First-principles data

ωB97X-D3(BJ) predicts that gaseous PO2Br⁻ (doublet, anion of: bromodioxophosphorus) has a harmonic vibrational wavenumber (mode 1 of 6, in increasing order) of 186 cm-1, a harmonic vibrational wavenumber (mode 2 of 6, in increasing order) of 202 cm-1, a harmonic vibrational wavenumber (mode 3 of 6, in increasing order) of 393 cm-1, a harmonic vibrational wavenumber (mode 4 of 6, in increasing order) of 453 cm-1, a harmonic vibrational wavenumber (mode 5 of 6, in increasing order) of 1088 cm-1 and a harmonic vibrational wavenumber (mode 6 of 6, in increasing order) of 1297 cm-1.
HSE06 on r2SCAN geometries predicts that an O atom (bonded to 1 In, 2 Ga and 1 Zn; 2.83 Å from the defect) at an O vacancy holding one H (charge +1; as H on metal; the missing O was bonded to 2 In and 1 Ga; nearest metals Ga at 1.6 Å, In at 2.1 Å, In at 2.9 Å, In at 3.1 Å and Ga at 3.2 Å) in a-In–Ga–Zn–O with cation ratio In:Ga:Zn = 4:2:3 (remark: such values missed their lab check; a learned potential made the glass; the sign means little, as η is near 1) has a ¹⁷O quadrupole coupling constant (C_Q) of 3.71 MHz.
ωB97M-V//ωB97X-D3(BJ) predicts that the gas-phase silylation RuCp2 + SiH4 → Ru(SiH3)Cp + CpH has an Eckart tunnelling factor κ at 100 °C for the highest TS of 1, an Eckart tunnelling factor κ at 200 °C for the highest TS of 1, an Eckart tunnelling factor κ at 300 °C for the highest TS of 1 and an Eckart tunnelling factor κ at 400 °C for the highest TS of 1.
HSE06 on r2SCAN geometries predicts that a Ga atom (neighbours O at 1.86, 1.87, 1.88 and 1.90 Å; nearest metal Ga at 2.90 Å; 2.06 Å from the defect) at an O vacancy (charge +1; the missing O was bonded to 3 Ga; nearest metals Ga at 1.9 Å, Ga at 2.1 Å, Ga at 2.2 Å, Zn at 2.9 Å and Ga at 3.0 Å) in a-Ga-Zn-O (cation ratio Ga:Zn = 5:1) (remark: not checked against measurements; a learned potential made the glass; it may ionize in a larger cell; this method's Ga and In couplings were 30 to 70% too small in two measured radicals; the isotropic part lacks core polarization; this form is never the stable one in HSE06) has an isotropic hyperfine parameter for ⁶⁹Ga of 223 MHz, a smallest-magnitude principal component of the ⁶⁹Ga HFC tensor of 212 MHz, a ⁶⁹Ga HFC tensor principal value of intermediate magnitude of 215 MHz and a gallium-69 principal hyperfine parameter A of largest magnitude of 241 MHz.